Simulation summary

[DFT-PBEsol] (0001) Ru2Mo surface in P6_3/mmc, 19.6 Å film: electronic DOS in a window of about ±0.2 eV centered on the Fermi energy = 1.030 states/eV per atom
[rMS-RPBEl] RhZrHf4 in P4/mmm: electronic DOS in a window of about ±0.2 eV centered on the Fermi energy = 1.021 states/eV per atom
[vdW-DF-cx] (100) InBa2 surface in Pnma, 7.8 Å film: electronic DOS in a window of about ±0.2 eV centered on the Fermi energy = 1.314 states/eV per atom
[HISS] ZnNiCoTi in F-43m: electronic DOS in a window of about ±0.2 eV centered on the Fermi energy = 0.622 states/eV per atom, average Fermi velocity = 3.956 10⁵ m/s
[DFT-PBEsol] (100) Cu2PdSc2 surface in I4/mmm, 9.9 Å film: electronic DOS in a window of about ±0.2 eV centered on the Fermi energy = 0.557 states/eV per atom
[HISS] (10-10) Ga3In2NiY3 surface in P-62m, 18.4 Å film: electronic DOS in a window of about ±0.2 eV centered on the Fermi energy = 0.349 states/eV per atom
[DFT-HSE06] (110) Mo3W2 surface in I4/mmm, 6.7 Å film: electronic DOS in a window of about ±0.2 eV centered on the Fermi energy = 0.656 states/eV per atom
[DFT-PBEsol] PtCoFe in P-6m2: electronic DOS in a window of about ±0.2 eV centered on the Fermi energy = 0.658 states/eV per atom, average Fermi velocity = 3.290 10⁵ m/s, electron spin polarization in an energy window around E_F = -56.43 %, modulus of rigidity (Hill average) = 103.8 GPa, Young's modulus E in the Hill approximation = 271.2 GPa, single-crystal elastic constant C11 = 404.6 GPa
[DFT-PBEsol] Be6NiZn in R-3m, (11-20) surface, 5.5 Å film: electronic DOS in a window of about ±0.2 eV centered on the Fermi energy = 0.373 states/eV per atom
[DFT-r2SCAN] PtRhScY in P4mm (remark: doubtful): electronic DOS in a window of about ±0.2 eV centered on the Fermi energy = 0.440 states/eV per atom, average Fermi velocity = 6.189 10⁵ m/s
[optB88-vdW] Pd3S2 in R32: electronic DOS in a window of about ±0.2 eV centered on the Fermi energy = 0.369 states/eV per atom
[HISS] ZrIn2Al in I4/mmm: electronic DOS in a window of about ±0.2 eV centered on the Fermi energy = 0.263 states/eV per atom, average Fermi velocity = 8.278 10⁵ m/s
[DFT-PBEsol] (110) GaNiPdSc surface in F-43m, 8.7 Å film: electronic DOS in a window of about ±0.2 eV centered on the Fermi energy = 0.601 states/eV per atom
[DFT-HSE06] (110) In4CuPd5 surface in P4/mmm, 6.8 Å film (remark: doubtful): electronic DOS in a window of about ±0.2 eV centered on the Fermi energy = 0.308 states/eV per atom
[r²SCAN+SOC] (101) AgLa3Mg2 surface in P4/mmm, 11.0 Å film: electronic DOS in a window of about ±0.2 eV centered on the Fermi energy = 0.990 states/eV per atom
[BEEF-vdW] InCu2Hf in Fm-3m: electronic DOS in a window of about ±0.2 eV centered on the Fermi energy = 0.331 states/eV per atom, average Fermi velocity = 7.153 10⁵ m/s
[HISS] Pd3CuZn in Cmcm, (001) surface, 6.1 Å film: electronic DOS in a window of about ±0.2 eV centered on the Fermi energy = 0.199 states/eV per atom
[vdW-DF2] NbTi in I4/mmm: electronic DOS in a window of about ±0.2 eV centered on the Fermi energy = 1.882 states/eV per atom
[r²SCAN+D3(BJ)] CuTaTi in P4/nmm: electronic DOS in a window of about ±0.2 eV centered on the Fermi energy = 0.895 states/eV per atom
[HSE12s] (11-20) Cu5Ni surface in P-3m1, 7.5 Å film: electronic DOS in a window of about ±0.2 eV centered on the Fermi energy = 0.304 states/eV per atom, electron spin polarization in an energy window around E_F = -1.30 %, highest spin magnetic moment among all atomic sites = 1.032 μB
[optB88-vdW] (110) Ir2TaZr surface in P4/mmm, 10.5 Å film: electronic DOS in a window of about ±0.2 eV centered on the Fermi energy = 1.086 states/eV per atom
[DFT-r2SCAN] SrInP in P4/nmm, (100) surface, 10.7 Å film: electronic DOS in a window of about ±0.2 eV centered on the Fermi energy = 0.348 states/eV per atom
[DFT-PBEsol] (001) CrHf2N3 surface in Immm, 9.2 Å film: electronic DOS in a window of about ±0.2 eV centered on the Fermi energy = 0.379 states/eV per atom, electron spin polarization in an energy window around E_F = 10.71 %, highest spin magnetic moment among all atomic sites = 2.257 μB
[DFT-PBEsol] (10-11) Cu2Ag7 surface in R-3, 8.3 Å film: electronic DOS in a window of about ±0.2 eV centered on the Fermi energy = 0.287 states/eV per atom